Simulation summary

Crystal  Space group  Functional  Volume [Å³/atom]
BaSrCa4P2As2  No. 107  HSE06  35